{"compound": "YCu2O4", "space_group": "C2/c", "system": "at 600 K", "method": "r2SCAN meta-GGA", "ω at 50% κ_ph accumulation [cm^-1]": 77, "ω at 90% κ_ph accumulation [cm^-1]": 181}
{"compound": "Sr3Ge2O7", "space_group": "I4/mmm", "system": "at 600 K", "method": "r2SCAN meta-GGA", "ω at 50% κ_ph accumulation [cm^-1]": 79, "ω at 90% κ_ph accumulation [cm^-1]": 348}
{"compound": "MgGa2GeN4", "space_group": "I-42m", "system": "at 300 K", "method": "r2SCAN meta-GGA", "ω at 50% κ_ph accumulation [cm^-1]": 96, "ω at 90% κ_ph accumulation [cm^-1]": 167}
{"compound": "NiTa2Te2O10", "space_group": "P-1", "system": "at 300 K", "method": "r2SCAN+U", "ω at 50% κ_ph accumulation [cm^-1]": 54, "ω at 90% κ_ph accumulation [cm^-1]": 254}